| Crystal | System | Theory | Remark | Reaction energy (each species adsorbed separately) [eV] |
|---|---|---|---|---|
| CHCCHC* → 2 CHC* on O-precovered Ru(0001) (3.9 O/nm²) | 1.02 nm² of surface per periodic cell | RPBE//rev-vdW-DF2 | not checked against measurements | 0.52 |
| CH2C(C)O + O → CHC(C)O + OH reaction with all species adsorbed on Mo(110) | - | optB88-vdW//rev-vdW-DF2 | not checked against measurements | 1.31 |